Simulation summary

optB88-vdW//rev-vdW-DF2 run on SiH4 adsorbed on Co/Si-terminated CoSi(100) precovered with 2.6 acac per nm², 1.56 nm² cell, acac: acetylacetonate (remark: the same calculation in rev-vdW-DF2 missed its lab check on clean surfaces) finished: adsorbate binding energy (negative = attractive) = -0.86 eV
r²SCAN on HSE06 geometries run on 4H-silicon carbide, Ga at the Si position adjacent to Be at the Si position, 4H polytype, charge 0, spin 1/2, on the hexagonal site of Si and the hexagonal site of Si, about C1 symmetry, nucleus: C with 3 Si at 1.85 to 1.87 Å and 1 Be at 1.89 Å, with the most spin (remark: not fully relaxed; probably depends on the cell's size; in a test radical the isotropic part was over 25% off the all-electron value) finished: isotropic ¹³C hyperfine coupling constant = 18.3 MHz, dipolar part of the ¹³C hyperfine interaction, (A∥ − A_iso)/2 = 12.7 MHz
r²SCAN on r²SCAN+rVV10 geometries run on SiO2(101) (α-cristobalite, OSiMe3: 2.4 nm⁻², OH: 2.4 nm⁻²), Mo atom (in a molecule with no bond to the surface; bonded to 4 N) of intact adsorbed Mo(NtBu)2(NMe2)2, 0.61 nm⁻² coverage (remark: one of several forms of this termination) finished: Bader atomic charge q(Mo) in the electronic ground state = 2.22 e, Bader charge of Mo with the core hole (hole charge included) = 1.87 e, Bader electrons gained by the adsorbate upon core-hole creation (overestimates the charge transfer) = 0.06
HSE06 on r²SCAN geometries run on amorphous In-Zn oxide (In:Zn = 1:2), Zn atom (neighbours O at 1.89, 2.01, 2.02 and 2.03 Å; nearest metal Zn at 2.72 Å; 2.65 Å from the defect) at an O vacancy (charge +2; the missing O was bonded to 1 In and 3 Zn; nearest metals Zn at 1.9 Å, Zn at 2.3 Å, In at 2.3 Å, Zn at 2.6 Å and Zn at 2.9 Å) (remark: such values missed their lab check; a learned potential made the glass) finished: zinc-67 quadrupolar coupling C_Q = 32.4 MHz, η (EFG) = 0.48